Simulation summary

r²SCAN+U gives WInSr2O6 in P2_1/c a NV (300 K) of 1.6e+20 cm^-3, an E(VB) − E(VB−1) in the spin channel of the valence-band maximum of 0.05 eV and an energy separation between the spin-up and spin-down valence-band maxima of 2.47 eV.
r²SCAN+U predicts that MgTi2(PO4)3 in R-3c has a NV (300 K) of 3e+20 cm^-3, an E(VB) − E(VB−1) in the spin channel of the valence-band maximum of 0.00 eV and an energy separation between the spin-up and spin-down valence-band maxima of 2.75 eV.
r²SCAN+U+rVV10 gives VAg2TlCl6 in P1 a NV (300 K) of 1.3e+20 cm^-3, an E(VB) − E(VB−1) in the spin channel of the valence-band maximum of 0.14 eV and an energy separation between the spin-up and spin-down valence-band maxima of 0.02 eV.
r²SCAN+U gives UPO4Cl in Cmcm a NV (300 K) of 4.7e+20 cm^-3, an E(VB) − E(VB−1) in the spin channel of the valence-band maximum of 0.02 eV and an energy separation between the spin-up and spin-down valence-band maxima of 1.00 eV.
r²SCAN+rVV10 gives Na2UGeTe4 in P2/m a NV (300 K) of 9.5e+19 cm^-3, an E(VB) − E(VB−1) in the spin channel of the valence-band maximum of 0.36 eV and an energy separation between the spin-up and spin-down valence-band maxima of 0.26 eV.
r²SCAN+U+rVV10 predicts that C14H18N2Ni2O14 in P-1 has a NV (300 K) of 5.5e+20 cm^-3 and an E(VB) − E(VB−1) in the spin channel of the valence-band maximum of 0.16 eV.
r²SCAN predicts that Li2AmF6 in P-31m has a NV (300 K) of 5e+20 cm^-3, an E(VB) − E(VB−1) in the spin channel of the valence-band maximum of 0.29 eV and an energy separation between the spin-up and spin-down valence-band maxima of 2.15 eV.
r²SCAN+U gives NiRb3Cs3F8 in R-3m a NV (300 K) of 1.4e+21 cm^-3, an E(VB) − E(VB−1) in the spin channel of the valence-band maximum of 0.00 eV and an energy separation between the spin-up and spin-down valence-band maxima of 0.22 eV.
r²SCAN+U predicts that CrMnNaCl6 in P-31c has a NV (300 K) of 3.8e+20 cm^-3, an E(VB) − E(VB−1) in the spin channel of the valence-band maximum of 0.00 eV and an energy separation between the spin-up and spin-down valence-band maxima of 0.90 eV.
r²SCAN gives FeV2Se4 in Cm a NV (300 K) of 7.1e+19 cm^-3, an E(VB) − E(VB−1) in the spin channel of the valence-band maximum of 0.11 eV and an energy separation between the spin-up and spin-down valence-band maxima of 0.08 eV.
r²SCAN+U predicts that Cr3NiY4O12 in P-1 has a NV (300 K) of 2.8e+20 cm^-3, an E(VB) − E(VB−1) in the spin channel of the valence-band maximum of 0.05 eV and an energy separation between the spin-up and spin-down valence-band maxima of 0.16 eV.
r²SCAN+U predicts that PuCoNiO6 in P-31c has a NV (300 K) of 2.4e+20 cm^-3, an E(VB) − E(VB−1) in the spin channel of the valence-band maximum of 0.00 eV and an energy separation between the spin-up and spin-down valence-band maxima of 0.47 eV.
r²SCAN+rVV10 gives CoGd7I12 in P1 a NV (300 K) of 1.5e+20 cm^-3, an E(VB) − E(VB−1) in the spin channel of the valence-band maximum of 0.09 eV and an energy separation between the spin-up and spin-down valence-band maxima of 0.55 eV.
r²SCAN+rVV10 predicts that EuTlBr3 in Cmcm has a NV (300 K) of 3.2e+21 cm^-3 and an E(VB) − E(VB−1) in the spin channel of the valence-band maximum of 0.00 eV.
r²SCAN+U predicts that Fe5Bi4LaO15 in P1 has a NV (300 K) of 3.7e+20 cm^-3, an E(VB) − E(VB−1) in the spin channel of the valence-band maximum of 0.01 eV and an energy separation between the spin-up and spin-down valence-band maxima of 0.03 eV.
r²SCAN+rVV10 predicts that NbK2Br6 in P2_1/c has a NV (300 K) of 1.2e+20 cm^-3, an E(VB) − E(VB−1) in the spin channel of the valence-band maximum of 0.00 eV and an energy separation between the spin-up and spin-down valence-band maxima of 1.85 eV.